Computed values

PBE+D3(BJ) predicts that the ordered Si1.5Ge0.5C (0 1 0) surface in No. 9 (10.1 Å thin film) has a conduction band minimum below the vacuum level of 4.84 eV.